Calculated properties

1. reaction Ru(Me-amd)2(CO)2* → Ru(Me-amd)2(CO)* + CO* on Ru(0001) precovered with 10.1 H per nm², 1.59 nm² cell, Me-amd: N,N'-dimethylacetamidinate: optB88-vdW//rev-vdW-DF2 (remark: the same calculation in rev-vdW-DF2 missed its lab check on clean surfaces' barriers; the search may have missed a lower arrangement of the layer) activation barrier from the adsorbed reactant 0.20 eV
2. reaction MoH2Cp2* → MoHCp2* + H* on Mo(321): r2SCAN+rVV10//rev-vdW-DF2 (remark: the same calculation in rev-vdW-DF2 missed its lab check; the barrier may be too low, as DFT didn't follow the whole path; it probably has a faster way to split) activation barrier from the adsorbed reactant 0.06 eV, energy of the transition state relative to the gas-phase reactant -5.00 eV
3. splitting of CH2CH* into co-products CH2* and CH* on the (111) face of rhodium: rev-vdW-DF2 (remark: this method missed its lab check) activation barrier from the adsorbed reactant 0.88 eV
4. surface reaction CHNH* → CNH* + H* on the Si-terminated MnP-type RhSi(011) surface (axes b < a < c): r2SCAN+rVV10//rev-vdW-DF2 (remark: the same calculation in rev-vdW-DF2 missed its lab check) activation barrier from the adsorbed reactant 1.36 eV
5. the reaction IrO* → Ir* + O* on Ir(111): RPBE//rev-vdW-DF2 (remark: a much lower path may exist) activation barrier from the adsorbed reactant 2.01 eV